DFT results

| Crystal | Method | Remark | Result |
|---|---|---|---|
| film of rhombohedral B₁₃C₂(011̄5) on tetragonal BaNb₄O₆(001) | r2SCAN+rVV10 | - | work of separation 1.90 J/m²; shortest distance across 1.48 Å; contact potential 1.65 eV |
| film of cubic AlP(110) on cubic K₂Pt(110) | r2SCAN+rVV10 | - | work of separation 1.17 J/m²; shortest distance across 2.53 Å; interface dipole 2.50 eV |
| Cc BiScO3(010) on Pm-3m BaSnO3(110) | r2SCAN+rVV10 with HSE06 band edges | - | valence offset (film less substrate) 0.724 eV; conduction offset (film less substrate) 1.73 eV |
| P42/mnm IrO2(100) on P-4m2 InGaP2(112) [zincblende (110)] | r2SCAN+rVV10 with HSE06 band edges | this method failed a lab check: a barrier's change between two metals on one substrate | electron barrier 1.49 eV; hole barrier 0.295 eV |